{"formula": "In₄Au₃K", "sg": "P4/mmm", "xc": "Eliashberg theory (on r2SCAN's linear response, with PBEsol's spin-orbit correction)", "product λ⟨ω²⟩ of EPC constant and mean square phonon frequency in r2SCAN, with any SOC correction [meV²]": 45, "ω_log (r2SCAN, with any SOC correction) [meV]": 6.5}
{"formula": "(130) Rb₂Cs₂O surface", "sg": "Pbam", "xc": "r2SCAN+rVV10", "remark": "perhaps lowered by a distortion", "specific surface energy [J m-2]": 0.14}
{"formula": "rhenium ditelluride (ReTe₂)", "sg": "P1̄", "xc": "r²SCAN", "r2SCAN electron-phonon coupling constant λ at a doping of 0.1 electrons per atom": 1.19, "α²F-weighted log-average phonon energy from r2SCAN with 0.1 excess electrons per atom [meV]": 8.3, "superconducting critical temperature T_c at an electron doping of 0.1 per atom (anisotropic theory, r2SCAN) [K]": 9.8, "r2SCAN superconducting transition temperature at a doping of 0.1 electrons per atom [K]": 8.8}
{"formula": "Ga₂SrN₂", "sg": "R3̄m", "xc": "r²SCAN", "volume per atom [Å^3/atom]": 14.4}